Formula  Symmetry  Case  Functional  Result
MnFeZrGe2  I-4m2  at 3 GPa  PBEsol+DMFT  max. long-lived d moment (PM state) 2.531 μB; largest instantaneous d-electron local moment 2.921 μB
CsTlRuCl6  F-43m, cubic  -  PBEsol+DMFT  max. long-lived d moment (PM state) 1.742 μB; largest instantaneous d-electron local moment 2.126 μB
VPtSe2Te2  P-3m1, trigonal  -  PBEsol+DMFT  max. long-lived d moment (PM state) 1.270 μB; largest instantaneous d-electron local moment 2.218 μB; QP mass enhancement 2.077
LaNi  Cmcm, orthorhombic  +1% biaxial strain in the (001) plane  PBEsol+DMFT  max. long-lived d moment (PM state) 0.035 μB; largest instantaneous d-electron local moment 1.006 μB; QP mass enhancement 1.131
A15 V3Au  Pm-3n  -  PBEsol+DMFT  max. long-lived d moment (PM state) 0.520 μB; largest instantaneous d-electron local moment 1.994 μB; QP mass enhancement 1.520
orthorhombic LaTiO3  Pnma  +6.75% shear strain between [010] and [001]  PBEsol+DMFT  max. long-lived d moment (PM state) 0.436 μB; largest instantaneous d-electron local moment 1.348 μB; QP mass enhancement 1.837
Ti2FeAuCo2Al2  P-4m2  -  PBEsol+DMFT  max. long-lived d moment (PM state) 0.718 μB; largest instantaneous d-electron local moment 1.681 μB; QP mass enhancement 1.876
NbCo2  P63/mmc  -  PBEsol+DMFT  max. long-lived d moment (PM state) 0.317 μB; largest instantaneous d-electron local moment 1.754 μB; QP mass enhancement 1.417
Pt4NiCu5  P4/mmm, tetragonal  on the lattice of Pt4AuCu5  PBEsol+DMFT  max. long-lived d moment (PM state) 0.503 μB; largest instantaneous d-electron local moment 1.012 μB; QP mass enhancement 1.225
Ti2VTe4  P-1, triclinic  +1.6% biaxial strain in the (001) plane  PBEsol+DMFT  max. long-lived d moment (PM state) 2.521 μB; largest instantaneous d-electron local moment 2.858 μB
Fe5GaIn2  P4/mmm, tetragonal  at 20 GPa  PBEsol+DMFT  max. long-lived d moment (PM state) 2.513 μB; largest instantaneous d-electron local moment 2.729 μB
TaWMo2Co12  P-6m2, hexagonal  -1% biaxial strain in the (0001) plane  PBEsol+DMFT  max. long-lived d moment (PM state) 0.249 μB; largest instantaneous d-electron local moment 1.768 μB; QP mass enhancement 1.532